{"compound": "a-InGaZnO4 (low density, 5.24 g/cc)", "system": "O atom (bonded to 2 In and 1 Zn at 1.92 to 2.09 Å), melt-quench model no. 2, without defects", "method": "HSE06 on r²SCAN geometries", "remark": "such values missed their lab check; a learned potential made the glass", "¹⁷O quadrupolar coupling constant C_Q [MHz]": 5.47}